GeF2 (P212121), -3% biaxial strain in the (100) plane by rev-vdW-DF2 -> longest center-to-vertex distance in the F coordination polyhedron 1.921 Å, lattice strain Δd/d0 of the (100) planes 5.684 %